In2GaP3 (P3m1), uniaxial strain ε = -0.75% along [0001] | GLLB-SC | me*: 0.12 m_e
Al2TaPO8 (P2) | DFT (PBE) | me*: 1.02 m_e
Nb2Mo2O11 (R-3m) | LDA+U | me*: 0.62 m_e
zirconium germanate (ZrGeO4) (P2/c) | LDA+U | me*: 1.56 m_e
Sc4InGaN6 (Cm) | DFT (PBEsol) | me*: 0.42 m_e
GaAlO3 (Cm) | DFT (PBEsol) | me*: 0.31 m_e
h-boron nitride (P63/mmc), uniaxial strain ε = -1.6% along [1-100] | rev-vdW-DF2 | me*: 0.52 m_e
Ca3SeTe2 (P-6m2) | rev-vdW-DF2 | me*: 0.45 m_e
InSbSe3 (R3m), under biaxial strain of +1.5% in the (0001) plane, other dimensions fixed | rVV10 | me*: 0.30 m_e
MgZnSc4O8 (F-43m), +2.4% uniaxial strain along [001] | WC | me*: 0.56 m_e
ordered Ga0.5Al0.5N (P3m1), +1% isotropic strain within the (0001) plane | GLLB-SC | me*: 0.25 m_e
ScSbSe3, 2D sheet | DFT (PBEsol) | me*: 0.19 m_e
ordered Hg0.5Mg0.5S (P63mc) | DFT (PBEsol) | me*: 0.11 m_e
ordered Ga0.5Al0.5P (Cm), uniaxial strain ε = +1.2% along [010] | DFT (PBEsol) (remark: doubtful) | me*: 0.33 m_e
ordered W0.75Mo0.25O3 (Amm2), uniaxial strain ε = -1% along [100] | DFT (PBEsol) (remark: doubtful) | me*: 0.23 m_e
PbZnO2 (P4mm) | DFT (LDA) | me*: 0.64 m_e
SrPb2Zr3O9 (Amm2) | DFT (PBEsol) | me*: 0.68 m_e
MoWS2Se2 (P-6m2), under biaxial strain of +1.5% in the (0001) plane, other dimensions fixed | DFT (LDA) | me*: 0.36 m_e
ordered W0.5Mo0.5Se2 (P-6m2) | GFN1-xTB (tight binding) (remark: doubtful) | me*: 1.06 m_e
K2TaNbO6 (R3m), under biaxial strain of -2.25% in the (0001) plane, other dimensions fixed | DFT (PBE) | me*: 0.41 m_e
ordered In0.5Ga0.5S (R3m) | PBE+D3(BJ) | me*: 0.16 m_e
Cd6S4TeSe (R3) | GLLB-SC | me*: 0.14 m_e
HfZrSe4 (P21/m), -3% uniaxial strain along [100], other dimensions held | GLLB-SC | me*: 0.37 m_e
α-BeI2 (Ibam) | r2SCAN+D3(BJ) | me*: 0.88 m_e
K6ZnTe4 (P63mc) | DFT (PBE) | me*: 0.27 m_e
In2GaAlO6 (Cm) | DFT (PBE) | me*: 0.22 m_e
cubic titania (Fm-3m) | DFT (PBEsol) | me*: 0.67 m_e; vs measured: TiO2 (anatase, I41/amd): electron mass = 1 m_e (smallest effective mass, slightly oxygen-deficient)
MgCd2SeTe2 (Cm) | DFT (PBE) | me*: 0.08 m_e
InGa3Al2Sb6 (Cm) | DFT (r2SCAN) | me*: 0.06 m_e
Sr2HfTiO6 (Pmm2), +2.25% [100] uniaxial strain, lateral dimensions fixed | DFT (PBEsol) | me*: 1.45 m_e
BaSnO2 (P4mm) | DFT (LDA) | me*: 0.36 m_e
NaLaZr2O6 (P4/mmm), external pressure of 12 GPa | DFT (PBE) (remark: doubtful) | me*: 0.60 m_e